We ran r2SCAN with half a core hole on an O atom (neighbours Ga at 1.78 Å (which has 4 O), Ga at 1.80 Å (4 O); 3.77 Å from the defect) at an O vacancy (charge 0; the missing O was bonded to 1 In and 2 Ga; nearest metals Ga at 1.4 Å, Ga at 1.5 Å, In at 3.3 Å, In at 3.4 Å and Ga at 3.5 Å) in In-Ga-Zn oxide (amorphous, 1:2:1 metal atomic ratio) (remark: such values missed their lab check; a learned potential made the glass; includes a lasting rearrangement of the glass) and found that its shift of the onset of the O K-edge absorption (relative to the same atom without the defect) is -0.62 eV and its shift of the centroid of the O K-edge absorption (relative to the same atom without the defect) is -0.05 eV.